Simulation summary

LDA predicts that a neutral Al vacancy in Ca3AuAl3Ge2 (P31m) (27-atom cell, from the pure elements) (remark: doubtful: it includes the strain energy of another functional's geometry) has a formation energy of 1.54 eV.
HSE predicts that a (110) film of FrTlCl3 (about 8 Å thick) has a calculated smallest direct gap of 3.134 eV.
LDA+SOC gives a sheet of HfZrTiS6 a calculated widest gap near the Fermi level of 0.545 eV and a calculated gap between filled and empty levels of 0.545 eV.
HSE gives Hg2ZnSeTe2 (010) (Cm) (4.4-Å-thick slab) an electron affinity of 3.44 eV.
LAK gives Sb(Sn) (next to 6 Te) in PbSn4STe4 (I4/mmm) (25% Sb-doped) a calculated gap between filled and empty levels of 0.000 eV.
GGA-PBEsol predicts that a slab model of the (110) surface of intermetallic Ti5Ru3 (t ≈ 9 Å, outermost Ru atoms replaced with Fe) has a density of states within about 0.2 eV of the Fermi level of 0.788 states/eV per atom.
HLE16 gives Sr2LaSc3Sn2O12 (R3) a hole mass (harmonic mean over directions) of 2.721 m_e.
HSE predicts that a (100) slab of palladium germanide (Pd2Ge3) (Pnma) (8.4-Å-thick slab) has a work function of 4.81 eV.
GGA-PBEsol predicts that BaSrV4Mo2O16 (C2/m) has a mean distance from Ba to its 6 nearest neighbours of 2.819 Å and a mean distance from Sr to its 6 nearest neighbours of 2.626 Å.
r²SCAN+rVV10 gives Ca substituting for Cr in Cr2GaC MAX phase (P63/mmc) (1 in 16) (remark: doubtful) a substitution energy of 0.16 eV.
GGA-PBEsol gives intermetallic HfV2Ag2 (Cmcm) a calculated band gap of 0.00 eV.
vdW-DF gives intermetallic Sc5TiIn6 (001) (Immm) (6.6-Å-thick slab) a density of states within about 0.2 eV of the Fermi level of 1.104 states/eV per atom, a spin polarisation near the Fermi level of 13.81 % and a largest spin moment on one atom of 1.217 μB.
PET-OMat-S (machine-learned potential) gives Rh3In4 (R-3m) a volume of 18.9 Å³ per atom.
r²SCAN predicts that Pt substituting for Rh (site 3 of 3) in Ru5Rh3Co4 (P3m1) (16.7% Pt) has a lattice constant a of 2.670 Å, a lattice constant c of 25.07 Å, a mean distance from the doped site to its 12 nearest neighbours of 2.700 Å and a change in volume per atom of 0.589 %.
r²SCAN+SOC predicts that Pt8PdAl2 (C2/m) has a density of states within about 0.4 eV of the Fermi level of 0.667 states/eV per atom.
HSE predicts that Ge(i)⁰ in strontium ruthenium germanide (SrRuGe3) (P63/mmc) (30-atom cell, chemical potentials of the pure elements) (remark: doubtful: it includes the strain energy of another functional's geometry) has a formation energy of 3.23 eV.
SevenNet-l3i5 (machine-learned potential) gives intermetallic La2Rh2Ga (Cmce) (remark: doubtful: it relaxed to a cell whose proportions differ from the given one's by over 8%) a volume of 22.2 Å³ per atom.
GGA-PBEsol gives Cu substituting for Ir in Ta4Ir (I4/m) (1 in 5) a substitution energy of 2.02 eV.
GGA-PBEsol predicts that In(i)⁰ in intermetallic LaAu3In4 (P4/mmm) (32-atom cell, chemical potentials of the pure elements) has a formation energy of 1.24 eV.
PET-OMAD-S (machine-learned potential) predicts that N(i)⁰ in titanium niobium tungsten nitride (TiNbW2N4) (Amm2) (24-atom cell, chemical potentials of the pure elements) has a formation energy of 3.43 eV.
vdW-DF-cx predicts that Sr6Te2SeI6 (C2/m) (remark: doubtful: it includes the strain energy of another functional's geometry) has a formation energy of -1.98 eV per atom.
GGA-PBEsol predicts that barium aluminum gallium oxide (BaAl2Ga2O7) (P63/m) has an electron effective mass of 0.36 electron masses.
GGA-PBEsol predicts that ordered Mo0.25W0.75Rh2 (Cm) has a bulk modulus of 315 GPa.
vdW-DF-C09 gives intermetallic Mg2Pd5Ag2Au3 (C2/m) (remark: doubtful: it includes the strain energy of another functional's geometry) a formation energy of -0.34 eV per atom.